Simulation summary

monoclinic ordered AlP0.375As0.625 (space group Pm), -3.6% uniaxial strain along [001], other dimensions held by DFT-LDA -> calculated smallest direct gap 1.057 eV
hexagonal Au2AgSn intermetallic (space group P-6m2), +1% biaxial strain in the (0001) plane by DFT-LDA -> volume 20.6 Å³ per atom
rhombohedral ordered CdSe0.2Te0.8 (space group R3m) by PET-OMat-S (machine-learned potential) -> bulk modulus 36 GPa
InAl3O6 (space group R3) by SevenNet-0+D3(BJ) (machine-learned potential) -> bulk modulus 201 GPa
rhombohedral PbSnSeTe (space group R3m) by SevenNet-l3i5 (machine-learned potential) (remark: without LO-TO splitting) -> top optical phonon 123 cm⁻¹
HfTiNbN3 (space group P3m1), -1.6% biaxial strain in the (0001) plane by DFT (PBEsol) -> density of states within about 0.2 eV of the Fermi level 0.393 states/eV per atom, energy relative to the unstrained cell 7.815 meV/atom, mean in-plane stress, positive in tension -7.430 GPa
WC-type HfS by AM05 -> volume 16.6 Å³ per atom
Sr2RuNbO6 (space group P4/mmm), -3% biaxial strain in the (001) plane by DFT (PBE) -> lattice constant a 3.911 Å, lattice constant c 8.098 Å, density 6.236 g/cm³, mean distance to the nearest neighbour 2.106 Å, shortest distance from Ru to its first shell of neighbours 1.956 Å, longest distance from Ru to its first shell of neighbours 2.063 Å
GeSe, 2D sheet, +1.6% biaxial strain in its plane by DFT (PBEsol) -> electron affinity 3.55 eV
anatase-type ZrO2 (space group I41/amd) by r²SCAN+rVV10 (remark: doubtful: it includes the strain energy of another functional's geometry) -> energy of formation -3.79 eV per atom [experiment: ZrO2 (phase not stated): formation enthalpy = -260 kcal/mol]
Cr2PAs (space group P-6m2) by revPBE -> net moment 1.12 μB per atom
tetragonal Ba2ScSbO6 (space group P4/mmm), P4/mmm order with 33% unlike pairs by r2SCAN meta-GGA -> volume 14.0 Å³ per atom
monoclinic potassium lanthanum chromium oxide KLaCrO3 (space group C2) by HSE06 hybrid DFT -> calculated band gap 2.30 eV
LaNiInGa (space group Cmmm) by rSCAN (remark: doubtful: it includes the strain energy of another functional's geometry) -> energy of formation -0.58 eV per atom
BaSrAl7Ge (space group P4mm) by PET-OMat-S (machine-learned potential) -> bulk modulus 53 GPa
monoclinic ordered Nb0.5Ta0.5Ga3 (space group C2/m) by DFT (PBE) -> energy of formation -0.22 eV per atom